Computed values

compound  functional  3d orbital population per Cu atom (occupied states)  centroid of the occupied Cu 3d PDOS (E_VBM = 0) [eV]  4s orbital population per Ga atom (occupied states)  centroid of the occupied Ga 4s PDOS (E_VBM = 0) [eV]  4p orbital population per Ga atom (occupied states)  4p orbital population per Se atom (occupied states)
chalcopyrite copper gallium diselenide  r2SCAN  9.8  -1.88  1.1  -7.92  1.7  4.6